Calculated properties

Cr substitutional at the Zr site of freestanding single-layer 1T-ZrSe$_2$ by hybrid DFT (HSE06) (remark: a carrier spreads over the cell; such sites, shapes and spins missed their lab check) -> distance from Cr to the nearest Se atom, charge state q = 0 2.60 Å, net atomic charge of Cr from Bader analysis, charge state 0 1.27 e